Computed values

| Compound | Symmetry | Functional | Result |
|---|---|---|---|
| FSeY | P6₃/mmc, no. 194 | DFT (PBEsol) | formation energy from the elements -2.9 eV/atom |
| AsGeLa₂Ni₂ | Amm2, no. 38 | DFT (PBEsol) | volume 20 Å3/atom |